compound; case; theory; remark; result
interstitial O near the interface of SiO2 on 4H-SiC(1-100); 0.0 Å into the 4H-SiC from interface 2, bonded to 2 Si at charge +1, bonded to 2 Si at charge -2; HSE06; "one site in one model; a metastable level; its rebonding leaves an atom further out short of a bond; the defect moves or rebonds away from this site; its depth differs with its charge; this method missed its lab check"; "thermodynamic transition level ε(-1/-2) relative to the 4H-SiC valence band maximum 1.82 eV; -1/-2 ionization level below the CBM of 4H-SiC 1.31 eV; -1/-2 trap level above the valence band edge of amorphous SiO2 4.28 eV; conduction band minimum of amorphous SiO2 minus the (-1/-2) charge transition level 3.19 eV"
amorphous In-Zn oxide (In:Zn = 1:2); "O atom (bonded to 1 In and 3 Zn; 2.73 Å from the defect) at an O vacancy holding one H (charge -1; as H on metal; the missing O was bonded to 2 In and 2 Zn; nearest metals Zn at 1.9 Å, In at 2.1 Å, In at 2.3 Å, Zn at 2.7 Å and Zn at 3.2 Å)"; HSE06 on r2SCAN geometries; "such values missed their lab check; a learned potential made the glass; it may ionize in a larger cell; metals trap two of the electrons, and in HSE06 such forms are almost never as stable as charge +1"; ¹⁷O QCC (C_Q) 1.64 MHz
thermal ALD of Ir on Ir(100) using Ir(EtCp)(CHD) and O2; doses: 10 Pa for 2 s then 100 Pa for 10 s, with 5 s purges, chd: 1,3-cyclohexadiene; a mean-field microkinetic model on rev-vdW-DF2 (worse than guessing on published processes); "this model missed its lab check; the model has no sink for the precursor's carbon, so any that stays limits growth; by-products leave only because the model's crowding weakens their binding; self-limited growth"; "net areal density of Ir atoms added per cycle at 100 °C 0.35 atoms/nm²; net areal density of Ir atoms added per cycle at 200 °C 2.6 atoms/nm²; net areal density of Ir atoms added per cycle at 300 °C 1.9 atoms/nm²"
Cl/GaN(10-10) with 6.1 Cl atoms nm⁻² adsorbed on the originally clean surface; reaction Cl(g) → Cl(surface), 0.99 nm² supercell; HSE06//r2SCAN+rVV10; "not checked against measurements; a rebuilt layer, which a real surface needn't reach"; coverage-averaged reaction energy, 0 → this coverage -2.68 eV
reaction [Fe(H2O)6]³⁺ + C6H8N3O2⁻ ⇌ [Fe(C6H9N3O2)(OH)(H2O)3]²⁺ + 2 H2O in aqueous solution; ligand, in any protonation state: L-histidinate; ωB97M-V/SMD//B3LYP-D4 with 12 explicit outer waters; "this method missed its lab check; the method's mean absolute error on like measurements is 2.5 log units"; "log stability constant (log₁₀ K) at 25 °C 13.0; ΔG°_rxn(25 °C) -74.4 kJ mol⁻¹"
saddle point for H migration into the Al-terminated (100) surface of NiAl; the weakest-bound atom of a 10.6 H atoms/nm² adlayer (7 per cell), others kept on the surface, between its most stable site within 2.15 Å below the surface and that 2.15–4.3 Å deep; rev-vdW-DF2; -; "maximum displacement d_max of any host atom in response to all H in the supercell 0.20 Å; host-lattice strain energy per cell due to all H atoms 0.67 eV"
fluorinated monoclinic HfO2(-111), with 18.3 F per nm²; "C atom (bonded to 3 H and C; one of 2 alike) of intact adsorbed acetylacetone (enol), coverage 0.76 per nm²"; PBEsol ΔSCF on r2SCAN+rVV10 geometries; "not checked against measurements; the surface is metastable, as it has a lower form; a bond of the surface opens"; C 1s core-level shift relative to C bonded to 3 H and C in gas-phase Hacac, averaged over 2 such atoms 1.17 eV
a single Al adatom at a B step (with a triangular microfacet) of Ru(0001); -; RPBE; the same calculation in r2SCAN+rVV10 missed its lab check on barriers; "energy barrier for adatom hops across the upper terrace 0.188 eV; energy barrier for hops parallel to the step, at its lower edge 0.280 eV; hopping barrier for interlayer transport down the step, measured from the upper-edge site 0.556 eV; Ehrlich–Schwoebel barrier for hopping (step-descent saddle energy minus terrace saddle energy) 0.498 eV; step-descent barrier by exchange, from the upper step edge 0.602 eV; Ehrlich–Schwöbel barrier via atomic exchange (saddle-point energy at the step minus that on the terrace) 0.545 eV"